DFT results

K3Na6As2P [Immm] (under biaxial strain of +3% in the (010) plane) was studied in HSE03, where its theoretical bandgap energy equals 0.93 eV. Zn2ZrO4 [Pbam] was studied in DSH, where its theoretical bandgap energy equals 5.54 eV. Within DFT-HSE06, L12 Ni3Ge [Pm-3m] (under biaxial strain of -4.5% in the (111) plane, other dimensions fixed) is found to have a theoretical bandgap energy of 0.00 eV. Within DFT-HSE06, ZrGe5Ta2C2 [I4/mmm] is found to have a theoretical bandgap energy of 0.00 eV.